Computed values

Compound  Case  Method  Remark  Result
α-Ga2O3 (R-3c) with Ge at 3.12% of the Ga positions and a dopant density of 1.3 × 10²¹ /cm³  periodically repeated neutral dopants, lattice constants fixed at the undoped r2SCAN values, no SOC  HSE06 on r2SCAN geometries  this method missed its lab check  Fermi level position above the VBM 5.717 eV; electron Drude effective mass 0.412 m0; bare plasma energy 2.08 eV
α-Ga2O3:Zr (R-3c) with 1.56% of Ga replaced by Zr (6.5 × 10^20 cm^-3)  periodically repeated neutral dopants, lattice constants fixed at the undoped r2SCAN values, no SOC  r²SCAN  the same calculation in HSE06 missed its lab check  Fermi level position above the VBM 4.438 eV; electron Drude effective mass 0.379 m0; bare plasma energy 1.53 eV
F-43m InSb host with silicon incorporated at 6.25% of the indium lattice positions (9.0×10²⁰ cm⁻³)  ordered doping with neutral centers, lattice parameters constrained to undoped r2SCAN+rVV10 values, excluding spin-orbit coupling  r²SCAN  the same calculation in HSE06 missed its lab check; the Fermi level is uncertain; the doped cell's gap is inverted; the sampled k-points may miss some valleys  Fermi level position above the VBM 1.033 eV; optical band gap widening 1.001 eV